Calculated properties

GeSi2O6 (C2) was studied in GLLB-SC (remark: doubtful), where its harmonic mean of the directional hole effective masses equals 4.192 mₑ.
Within DFT-PBE, GdScF6 (P-3m1) (remark: doubtful) is found to have a harmonic mean of the directional hole effective masses of 2.224 mₑ.